Si-I, B_Si–Au_Si pair, charge 0, spin 1, about C1 symmetry, nucleus: Si with 4 Si at 2.35 to 2.36 Å, 6.81 Å from the atom with the most spin by HSE06 hybrid DFT (remark: the ground state is unsure; the isotropic part lacks core polarization) => principal ²⁹Si hyperfine value (smallest in size) -7.55 MHz, principal ²⁹Si hyperfine value (middle in size) -7.85 MHz, principal ²⁹Si hyperfine value (largest in size) -13.9 MHz